## Hf3TiCN2 [I4mm]
r2SCAN results
formation energy: -1.40 eV atom⁻¹

## tetragonal Cu1 Nb1 Ru2 [P4/mmm, no. 123]
LDA results
remark: doubtful: it includes the strain energy of another functional's geometry
formation energy: -0.03 eV atom⁻¹

## monoclinic In2 S2 Sc1 Te2 [Cm, no. 8]
HSE06 results
formation energy: -0.86 eV atom⁻¹

## hexagonal Ni2 Si3 [P6<sub>3</sub>/mmc, no. 194]
r2SCAN results
formation energy: -0.39 eV atom⁻¹